r²SCAN+D3(BJ) run on elemental bismuth-II finished: DOS near EF (about ±0.4 eV) = 0.512 states/eV per atom
vdW-DF-cx run on rhombohedral Ge3BiGaTe6 [R3m], biaxially strained by -1.2% in the (0001) plane (remark: doubtful: the average over energy may be far from the value at the Fermi level itself, and can even change the other way) finished: DOS near EF (about ±0.4 eV) = 0.346 states/eV per atom
DFT-r2SCAN run on monoclinic HfZr2N3 [Cm], uniaxially strained by +1.2% along [001] finished: DOS near EF (about ±0.4 eV) = 0.248 states/eV per atom, total energy per atom referenced to zero strain = 1.698 meV atom⁻¹, axial stress under uniaxial loading (tensile positive) = 3.853 GPa
DFT-r2SCAN run on hexagonal Ti3C2Ta [P63/mmc] finished: DOS near EF (about ±0.4 eV) = 0.577 states/eV per atom
optB88-vdW run on hexagonal TiMo2ReS8 [P-6m2], shear strain of +3% between the [11-20] and [1-100] directions (remark: doubtful) finished: DOS near EF (about ±0.4 eV) = 0.292 states/eV per atom
DFT-r2SCAN run on monoclinic HfTi6N7 [C2/m], uniaxially strained by -2.4% along [001] finished: DOS near EF (about ±0.4 eV) = 0.390 states/eV per atom, total energy per atom referenced to zero strain = 7.823 meV atom⁻¹, axial stress under uniaxial loading (tensile positive) = -10.19 GPa
SCAN run on orthorhombic VTi3Si8 [Pmm2], keeping the HfTi3Si8 lattice finished: DOS near EF (about ±0.4 eV) = 0.362 states/eV per atom
PBE+D3(BJ) run on monoclinic VMo3S6Se2 [Pm] finished: DOS near EF (about ±0.4 eV) = 0.259 states/eV per atom
DFT-PBEsol run on hexagonal NbW4MoC6 [P-6m2], biaxially strained by -3% in the (0001) plane finished: DOS near EF (about ±0.4 eV) = 0.247 states/eV per atom, total energy per atom referenced to zero strain = 53.41 meV atom⁻¹, half-trace of the in-plane stress tensor (compression negative) = -28.42 GPa
DFT-PBEsol run on monoclinic Nb6C5 [C2/m] finished: DOS near EF (about ±0.4 eV) = 0.343 states/eV per atom
DFT-r2SCAN run on Mn5Si3 [P63/mcm], +3% biaxial strain in the (0001) plane finished: DOS near EF (about ±0.4 eV) = 0.964 states/eV per atom, total energy per atom referenced to zero strain = 30.89 meV atom⁻¹, half-trace of the in-plane stress tensor (compression negative) = 14.80 GPa
DFT-PBEsol run on tetragonal CaHf2W2S6 [P4/mmm], at a pressure of 15 GPa finished: DOS near EF (about ±0.4 eV) = 0.412 states/eV per atom